β-Si3N4 (P63/m, No. 176), Ti_{i}, charge 0, spin 1, about Ci symmetry, nucleus: Si with 4 N at 1.73 to 1.74 Å, 3.47 Å from the atom with the most spin, mean of 2 alike, the higher in isotropic coupling's size of 2 such; HSE (remark: this charge is never the stable one; the isotropic part lacks core polarization); isotropic ²⁹Si hyperfine coupling a: -12.3 MHz; axial ²⁹Si hyperfine coupling b (A∥ = a + 2b): -0.45 MHz
diamond cubic Si (Fd-3m, No. 227), Sb_{Si}–N_{i} center, charge +1, spin 1/2, about Cs symmetry, nucleus: Si with 1 N at 1.73 Å and 2 Si at 2.29 Å, with the most spin; r2SCAN on HSE06 geometries (remark: sensitive to the k-mesh; the isotropic part lacks core polarization); isotropic ²⁹Si hyperfine coupling a: -173 MHz; axial ²⁹Si hyperfine coupling b (A∥ = a + 2b): -47.6 MHz
Si2N2O (Cmc21, No. 36), v_{N}–H_{i} center, charge -1, spin 1/2, about C1 symmetry, nucleus: Si with 1 H at 1.54 Å, 1 O at 1.66 Å and 2 N at 1.78 to 1.81 Å, with the most spin; DD-PBE0 on HSE06 geometries (remark: this charge is never the stable one; the isotropic part lacks core polarization); isotropic ²⁹Si hyperfine coupling a: -330 MHz; axial ²⁹Si hyperfine coupling b (A∥ = a + 2b): -24.6 MHz
alpha-quartz SiO2 (P3221, No. 154), B_{Si}, charge 0, spin 1/2, about C1 symmetry, nucleus: Si with 4 O at 1.61 to 1.62 Å, 4.18 Å from the atom with the most spin; r2SCAN on HSE06 geometries (remark: the isotropic part lacks core polarization); isotropic ²⁹Si hyperfine coupling a: 1.36 MHz; axial ²⁹Si hyperfine coupling b (A∥ = a + 2b): -0.17 MHz
4H-SiC, Si_{C}–v_{C} center, 4H polytype, charge -1, spin 1/2, on the quasi-cubic site of C and the quasi-cubic site of C, about C1 symmetry, nucleus: Si with 4 C at 1.87 to 1.89 Å, 3.17 Å from the atom with the most spin; r2SCAN on HSE06 geometries (remark: the isotropic part lacks core polarization); isotropic ²⁹Si hyperfine coupling a: -18.1 MHz; axial ²⁹Si hyperfine coupling b (A∥ = a + 2b): -0.41 MHz
zinc-blende SiGe (F-43m), vacancy of Ge next to interstitial F, an ordered alloy, charge -2, spin 1/2, about Cs symmetry, nucleus: Si with 4 Ge at 2.40 Å, 6.13 Å from the atom with the most spin, mean of 2 alike; PBEsol on HSE06 geometries (remark: the isotropic part lacks core polarization); isotropic ²⁹Si hyperfine coupling a: -10.9 MHz; axial ²⁹Si hyperfine coupling b (A∥ = a + 2b): -0.99 MHz